Q: What does GLLB-SC give for an atomically thin sheet of boron nitride (BN) in P-6m2, No. 187 (thickness of 2 layers)?
A: The hole eff. mass (directional harmonic avg.) is 2.217 m₀.

Task: estimate the PBE+D3(BJ) result for an atomically thin sheet of ordered Hf<sub>0.5</sub>Zr<sub>0.5</sub>S<sub>2</sub> in C2/m, No. 12 (thickness of 2 layers).
Answer: ionization energy 6.4 eV

Task: estimate the PBE result for Sc2InAlN4 in C2/m.
Answer: volume 11 Å³/atom

Task: estimate the PBEsol result for the (11-20) facet of Li<sub>2</sub>NbBiO<sub>6</sub> in R-3, No. 148 (10.4 Å slab).
Answer: ⟨d<sub>NN</sub>⟩ 1.945 angstrom, distance between the top and bottom atomic planes of the slab 9.714 angstrom and shortest nearest-neighbor distance 1.767 angstrom

Q: What does BLYP give for the (101) facet of tetragonal diiron boride in I4/mcm, No. 140 (8.0 Å slab) (remark: doubtful: it includes the strain energy of another functional's geometry)?
A: The surface energy is 1.8 J m-2.

Task: estimate the r2SCAN+rVV10 result for the Ti<sub>Sb</sub> defect (site 2 of 3) in GeBiSb<sub>3</sub>Se<sub>7</sub> in P3m1, No. 156 (1-in-12 replacement).
Answer: net spin magnetization integrated over the cell 0.997 μB and largest local magnetic moment (spin contribution) 0.879 μB

Q: What does r2SCAN+D4 give for the (110) facet of cubic potassium silicofluoride (5.7 Å slab)?
A: The electron affinity (EA) is 0.8 eV.

Task: estimate the revPBE result for the (110) surface of NiSi2 in Fm-3m (3.8 Å film).
Answer: WF 4.2 eV
Experiment gives NiSi2 (Fm-3m) a work function of 5.03 eV.

Q: What does PW91 give for CsFe<sub>2</sub>As<sub>2</sub> in I4/mmm, No. 139?
A: The net magnetization is 0.4 μB per atom.

Task: estimate the r2SCAN+rVV10 result for the (010) facet of Co<sub>3</sub>NiSi<sub>2</sub> in P2<sub>1</sub>/m, No. 11 (5.5 Å slab).
Answer: WF 5.0 eV

Q: What does SevenNet-l3i5 (machine-learned potential) give for PdNiSi<sub>2</sub> in Pmm2, No. 25 (remark: doubtful: it relaxed to a cell whose proportions differ from the given one's by over 8%)?
A: The Voigt–Reuss–Hill shear modulus is 37.52 GPa, the Young's modulus E in the Hill approximation is 105.2 GPa, the Poisson's ratio (Hill) is 0.402, the aggregate compressional wave velocity V<sub>P</sub> is 5.675 km/s, the isotropic aggregate V<sub>S</sub> is 2.296 km/s and the Debye temperature Θ<sub>D</sub> from the average sound velocity is 330.0 K.

Task: estimate the LDA result for the (100) facet of KNi<sub>2</sub>Se<sub>2</sub> in I4/mmm, No. 139 (5.8 Å slab).
Answer: WF 4.0 eV

Task: estimate the PET-OMat-S+D3(BJ) (machine-learned potential) result for BiSbS<sub>3</sub> in R3m, No. 160.
Answer: volume 25 Å³/atom

Q: What does PBEsol give for the (11-20) facet of NaSbTe<sub>2</sub> in R-3m, No. 166 (6.5 Å slab)?
A: The ionization energy is 4.4 eV.

Q: What does PBEsol give for Nb<sub>4</sub>BCP<sub>2</sub> in P-3m1, No. 164?
A: The unit-cell edge length a is 3.291 angstrom and the c is 11.55 angstrom.

Task: estimate the SCAN result for Zr2TaRuO8 in Imm2 (remark: doubtful: it includes the strain energy of another functional's geometry).
Answer: ΔE<sub>mix</sub> vs. I41md ZrRuO<sub>4</sub> and I41md ZrTaO<sub>4</sub> -149.0 meV/atom